Computed values

Sr2CAs2ClBr [Cm], -0.5% uniaxial strain along [010] by PBEsol => energy relative to the unstrained structure 0.043 meV/atom, uniaxial stress (tension positive) -0.097 GPa
WTi3C4 [P-6m2] by HSE12 => DOS near EF (about ±0.2 eV) 0.501 states/eV per atom
orthorhombic SrCuO2, (010)-plane biaxial strain: -3%, cell clamped out of plane by PBEsol => lowest optical phonon frequency at Γ (imaginary shown as negative) 75.92 cm^-1
Hf4CN3 [Pmmm] by r2SCAN => ΔHf -1.84 eV atom⁻¹
ScInAl2N4 [P2/m] by mBJ => calculated direct band gap 2.784 eV
NiAg3 [Pm-3m] by MACE-MPA-0 (machine-learned potential) => V/N 16.3 A^3/atom
Cd4SeTe3 [I-42m] by r2SCAN => lowest optical phonon frequency at Γ (imaginary shown as negative) 36.91 cm^-1
Cu2HgSnTe2Se2 [Fmm2] by MACE-MPA-0 (machine-learned potential) => V/N 28.4 A^3/atom
ZrPtIn [P63/mmc] by PBEsol => resistivity–mean free path product in the basal plane 18.97 10⁻¹⁶ Ω m², c-axis resistivity scaling figure of merit (ρ0λ) 9.529 10⁻¹⁶ Ω m², Poisson's ratio νH in the Hill approximation 0.374, longitudinal wave velocity of the polycrystalline aggregate 4.171 km/s, transverse wave speed cT in a polycrystalline solid 1.870 km/s, Debye temperature from elastic constants 235.5 K
CsKLi2ZrS4 [P2] by WC (remark: doubtful: it includes the strain energy of another functional's geometry) => ΔHf -1.41 eV atom⁻¹
BaZn2Si2 [P-3m1] by SCAN+rVV10 => DOS near EF (about ±0.2 eV) 0.560 states/eV per atom
MgSnO3 [C2/m] by PET-OMAD-S (machine-learned potential) => V/N 11.8 A^3/atom
PtFe3 [R-3m] by PET-OMat-S (machine-learned potential) => lowest optical phonon frequency at Γ (imaginary shown as negative) 65.23 cm^-1
CaAs2S4 [R-3m] by rev-vdW-DF2 => electron band mass 0.26 m₀
WMoS2Se2 [P-6m2] by r2SCAN+D3(BJ) => harmonic mean of the directional hole effective masses 0.756 m₀
Hg4CdS5 [I-4m2] by r2SCAN (remark: doubtful) => average κL at 300 K 0.768 W m⁻¹ K⁻¹, lattice thermal conductivity perpendicular to the c axis at 300 K 0.814 W m⁻¹ K⁻¹, lattice thermal conductivity (κxx + κyy + κzz)/3 at 300 K with one isotope per element 0.771 W m⁻¹ K⁻¹